At the HSE12+SOC level, Au3Cu2Ge in P4/mmm shows a density of states N(E) averaged over approximately EF ± 0.2 eV of 0.262 states/eV per atom.
At the PBEsol level, a film with its surfaces parallel to the (110) planes of AlPt2Ti (around 8 angstroms thick, outermost aluminum swapped out for tin) shows a density of states N(E) averaged over approximately EF ± 0.2 eV of 0.861 states/eV per atom.
According to optB88-vdW, a (101) slab of Nb5SiAs2 in No. 140 (11.4-Å-thick slab) has a density of states N(E) averaged over approximately EF ± 0.2 eV of 0.620 states/eV per atom.
According to optPBE-vdW, a film with its surfaces parallel to the (110) planes of CuAuPd4 (around 12 angstroms thick, outermost gold swapped out for silver) has a density of states N(E) averaged over approximately EF ± 0.2 eV of 1.310 states/eV per atom.
At the HSE06 level, a (100) slab of GaPt2Zr2 in No. 15 (8.8-Å-thick slab) shows a density of states N(E) averaged over approximately EF ± 0.2 eV of 0.454 states/eV per atom.
According to r2SCAN, the (110) surface of Zr4Al in I4/m (9.9 Å film) has a density of states N(E) averaged over approximately EF ± 0.2 eV of 1.264 states/eV per atom.
At the r²SCAN+rVV10 level, the (100) surface of TaNi5 in C2/m (15.2 Å film) shows a density of states N(E) averaged over approximately EF ± 0.2 eV of 0.869 states/eV per atom.
According to PBEsol, CoMnCrSi in No. 216 (remark: doubtful) has a density of states N(E) averaged over approximately EF ± 0.2 eV of 0.303 states/eV per atom, an average vF of 1.420 10⁵ m/s, a degree of spin polarisation around EF of 66.92 %, a G_Hill of 104.8 GPa, a VRH Young's modulus of 271.5 GPa and a C11 of 306.8 GPa.
According to HSE06, the (110) surface of RhAuCuZn in F-43m (4.3 Å film) has a density of states N(E) averaged over approximately EF ± 0.2 eV of 0.324 states/eV per atom.
At the r²SCAN+SOC level, Ta2Ti2C3 in No. 12 shows a density of states N(E) averaged over approximately EF ± 0.2 eV of 0.298 states/eV per atom.
According to r²SCAN+SOC, a (10-10) slab of GaRh3Sc2 in No. 164 (11.4-Å-thick slab) has a density of states N(E) averaged over approximately EF ± 0.2 eV of 0.436 states/eV per atom.
According to HSE06, a (10-10) slab of Bi2NiAu in No. 164 (11.3-Å-thick slab) has a density of states N(E) averaged over approximately EF ± 0.2 eV of 0.336 states/eV per atom.
According to HSE06, a (100) slab of In3Sc2 in No. 83 (3.5-Å-thick slab) (remark: doubtful) has a density of states N(E) averaged over approximately EF ± 0.2 eV of 0.758 states/eV per atom.
At the HSE06 level, a (010) slab of In2Cu3Pd4 in No. 12 (6.0-Å-thick slab) (remark: doubtful) shows a density of states N(E) averaged over approximately EF ± 0.2 eV of 0.376 states/eV per atom.
At the HSE06 level, a (100) slab of Ag3Pd in No. 59 (4.7-Å-thick slab) shows a density of states N(E) averaged over approximately EF ± 0.2 eV of 0.289 states/eV per atom.
At the PBEsol level, a film with its surfaces parallel to the (100) planes of RhMnSrGe2 (around 8 angstroms thick, outermost manganese swapped out for iron) shows a density of states N(E) averaged over approximately EF ± 0.2 eV of 0.599 states/eV per atom, a degree of spin polarisation around EF of -16.61 % and a largest atomic spin magnetic moment of 2.769 μ_B.
At the LDA level, a (100) slab of Au2RhY in No. 119 (6.2-Å-thick slab) shows a density of states N(E) averaged over approximately EF ± 0.2 eV of 0.619 states/eV per atom.
According to HISS, a (100) slab of InAg2Mg2 in No. 127 (3.8-Å-thick slab) (remark: doubtful) has a density of states N(E) averaged over approximately EF ± 0.2 eV of 0.412 states/eV per atom.
According to PBEsol, In2IrSr in No. 63 has a density of states N(E) averaged over approximately EF ± 0.2 eV of 0.475 states/eV per atom.
At the r2SCAN level, SnIrU in No. 189 shows a density of states N(E) averaged over approximately EF ± 0.2 eV of 0.833 states/eV per atom, a degree of spin polarisation around EF of 78.18 % and a largest atomic spin magnetic moment of 2.152 μ_B.
At the PBEsol level, Zn4MoTi5 in No. 123 shows a density of states N(E) averaged over approximately EF ± 0.2 eV of 0.699 states/eV per atom, a G_Hill of 55.19 GPa, a VRH Young's modulus of 145.5 GPa, a C11 of 182.2 GPa, a C12 of 123.6 GPa and a C13 of 108.5 GPa.
According to PBEsol, a (110) slab of Nb3Ta2Zr in No. 123 (4.7-Å-thick slab) (remark: doubtful) has a density of states N(E) averaged over approximately EF ± 0.2 eV of 1.331 states/eV per atom.
At the r2SCAN level, SnAg5 in No. 65 shows a density of states N(E) averaged over approximately EF ± 0.2 eV of 0.281 states/eV per atom.
According to PBEsol, the (110) surface of RuPtNi2Al2 in P4mm (7.9 Å film) has a density of states N(E) averaged over approximately EF ± 0.2 eV of 0.764 states/eV per atom.